Simulation summary

## Ga2Al2P3As in P3m1, (11-20) surface, 9.7 Å film
r²SCAN results
ionization potential: 5.8 eV

## monoclinic MgWO4, As_W, on 1 of 8 sublattice sites
LDA results
remark: doubtful: it includes the strain energy of another functional's geometry
substitution energy: 6.9 eV